DFT results

Formula, Space group, System, Functional, Computed energy gap [eV]
CrIr, P4/mmm, "(101) surface, 10.7 Å film", LDA (VWN), 0.0